{"formula": "Li2Ba5W2TeO15", "sg": "P63mc", "xc": "r2SCAN+U", "density ρ [g/cm3]": 6.91}